Simulation summary

## tetragonal SrSc39O5N35 (P4/m)
r²SCAN results
shear modulus: 159 GPa
Young's modulus: 379 GPa

## monoclinic In2Se5 (C2)
rev-vdW-DF2 results
net moment: 0.00 μB per atom

## LaDyO2Cl2 (Pmma)
r²SCAN+rVV10 results
depth of the self-trapped hole's level: 2.25 eV
hole self-trapping energy: 0.70 eV
hole hopping barrier: 0.28 eV

## hexagonal NaY2S3 (P6_3/mmc)
r²SCAN results
density: 3.69 g/cm³
energy above competing phases: 28 meV/atom
cohesive energy: 5.19 eV/atom
states at Fermi level: 0.22 per eV per atom